DFT results

an extra N atom in amorphous W2N, in one cell, at the highest saddle of the easiest endless path, with nearby atoms W 1.96, W 2.00, W 2.25, W 2.30, W 2.33 Å away by r²SCAN (remark: a learned potential made the glass) => imaginary vibrational frequency of N in the fixed host (lowest of three modes) 99 cm⁻¹, second-highest of the three vibrational frequencies of N in the frozen host 328 1/cm, N vibrational frequency (frozen host, highest of three modes) 815 1/cm